Calculated properties

Q: What does rev-vdW-DF2 give for an ordered monolayer of the thiol C10H5F17S (R-SH → RS* + H*, R = 1H,1H,2H,2H-perfluorodecyl, H* on a surface anion) on pristine (110) surface of rutile TiO<sub>2</sub> (remark: this kind of calculation missed its lab check; sensitive to the slab's thickness; at one density or more, protons moved, so the layer isn't quite the equation's product)?
A: The packing density with the lowest energy per molecule (out of 2.09, 2.61 and 3.49) is 2.09 molecules/nm².

Task: estimate the DFT-HSE06 result for a complex of a substitutional hafnium impurity at the aluminum site and a substitutional zirconium impurity at the aluminum site in wurtzite AlN (charge 0, spin 1, about Cs symmetry, nucleus: Hf with 5 N at 2.05 to 2.88 Å, part of the defect, 2.84 Å from the atom with the most spin) (remark: the ground state is unsure).
Answer: net spin on the atom (in its Voronoi cell) 0.477 electrons, net s spin on the atom (in its PAW sphere) 0.003 electrons, net p spin on the atom (in its PAW sphere) 0.016 electrons and net d spin on the atom (in its PAW sphere) 0.314 electrons

Q: What does rev-vdW-DF2 + harmonic transition-state theory give for inward diffusion of H at the Cu(100) surface (the most weakly bound atom of an adsorbed layer of 15.4 H atoms/nm² (9 per cell), with the others left on the surface, from its most stable site on the surface to that up to 2.15 Å deep, no tunneling) (remark: not checked against measurements; a lower minimum on the outer side makes the barrier from there higher; rough, as the saddle is mainly a motion of other atoms; the saddle leads to a state with another adatom moved)?
A: The log10 of the rate constant in s⁻¹ (200 °C) is 9.7, the log10 of the rate constant in s⁻¹ (300 °C) is 10.3 and the log10 of the rate constant in s⁻¹ (400 °C) is 10.7.

Q: What does optB88-vdW//rev-vdW-DF2 give for the reaction RuCl2(CO)3* → RuCl(CO)3* + Cl* on Ru(0001) precovered with 3.9 Cl per nm² (1.02 nm² cell) (remark: the same calculation in rev-vdW-DF2 missed its lab check on clean surfaces' barriers; the layer rearranges into a higher form than its reference, and a lower one may exist)?
A: The activation barrier from the adsorbed reactant is 0.19 eV.

Q: What does r2SCAN+rVV10 give for the reaction SnH3* → SnH2* + H* (decomposition of an adsorbed fragment; the group's H moves to a surface Ge atom that is bonded to its site, and its Sn atom bonds to a surface Ge atom that is bonded to its site) at neighbouring atoms of two dimers in one row (Ge-SnH3 and Ge-H) on (001)-(2×1) surface of Ge, clean away from the reaction site (A = 2.56 nm² per surface cell)?
A: The zero-point correction to the activation barrier is -0.02 eV.

Q: What does PBEsol on r2SCAN+rVV10 geometries give for Er/Ta co-substituted anatase TiO<sub>2</sub> with 1 Er and 1 Ta on the Ti sublattice per 16 f.u. (most stable of the configurations tested, unstressed, P1 space group, axes in the ideal anatase setting with a ≤ b) (remark: this method missed its lab check)?
A: The optical permittivity along a is 6.46, the optical permittivity along b is 6.47 and the optical permittivity along c is 5.91.

Task: estimate the RPBE-D3//r2SCAN+rVV10 result for aniline adsorbed on β-Si3N4(10-10) with 4.5 NH2 and 4.5 NH per nm² (adsorbed as the whole molecule, 0.76 per square nanometre) (remark: not checked against measurements).
Answer: adsorption energy (negative if bound) -0.88 eV

Q: What does PBEsol on HSE06 geometries give for Zn on Zr's site in monoclinic ZrO2 (P21/c) (charge -1, spin 1/2, about C1 symmetry, nucleus: O with 3 Zr at 2.07 to 2.18 Å, 2.39 Å from the atom with the most spin) (remark: this charge is never the stable one)?
A: The isotropic ¹⁷O hyperfine coupling a is -20.9 MHz, the axial ¹⁷O hyperfine coupling b (A∥ = a + 2b) is -32.9 MHz, the quadrupole coupling eQVzz/h of ¹⁷O is -3.04 MHz and the net spin on the atom (in its Voronoi cell) is 0.213 electrons.

Task: estimate the DFT-HSE06 result for a complex of a substitutional aluminum impurity at the zirconium site and a substitutional tungsten impurity at the hafnium site in ZrHfO<sub>4</sub> (Pc, no. 7) (polar orthorhombic phase, Hf and Zr in alternate (001) planes, charge +2, spin 1/2, about C1 symmetry, nucleus: Hf with 7 O at 2.00 to 2.31 Å, 2.28 Å from the atom with the most spin) (remark: the isotropic part lacks core polarization).
Answer: isotropic ¹⁷⁷Hf hyperfine coupling a -11.2 MHz and axial ¹⁷⁷Hf hyperfine coupling b (A∥ = a + 2b) -0.36 MHz

Task: estimate the r2SCAN+rVV10 result for the band of the skeletal bend at CH bonded to two C and two Mo (the lower in wavenumber of 2 such; 2 modes per cell) at the reacting site before the step C5H5* + H* → CpH (earlier: CpH dissociates at a bond to H) on adsorbate-free Mo(110) (in-plane cell area of 1.1 nm²) (remark: not checked against measurements).
Answer: infrared intensity (per cell, field normal to the surface) 0.0 km/mol

Q: What does CCSD(T)//ωB97X-D3(BJ) give for the gas-phase dissociative ionization e⁻ + NbCl4(SMe) → NbCl3(SMe) + Cl⁺ + 2 e⁻ (remark: not checked against measurements; some of this molecule's thresholds have a large triples correction)?
A: The thermochemical threshold energy at 0 K is 15.85 eV.

Q: What does DFT-r2SCAN give for a Ga atom (bonded to 5 O; 3.22 Å from the defect) at an O vacancy with one H 2.7 Å away (charge -1; as H on metal; the missing O was bonded to 2 In and 1 Ga; the metals nearest to the vacant site are In at 1.5 Å, Ga at 1.7 Å, In at 2.9 Å, Zn at 3.2 Å and In at 3.3 Å) in amorphous phase of In-Ga-Zn-O with 3:1:1 cation stoichiometry (remark: such values missed their lab check; a learned potential made the glass; metals trap two of the electrons, and in HSE06 such forms are almost never as stable as charge +1; includes a lasting rearrangement of the glass)?
A: The quadrupole coupling C_Q of ⁷¹Ga is -15.8 MHz and the field-gradient asymmetry η is 0.26.